{"compound": "silver metasilicate (Ag₂SiO₃)", "space_group": "P2₁2₁2₁", "system": "(011) surface plane, against: water", "method": "band alignment (HSE06, as a correction to r2SCAN+rVV10)", "HSE06 minimum band-edge margin for overall water splitting at neutral pH [eV]": 0.05}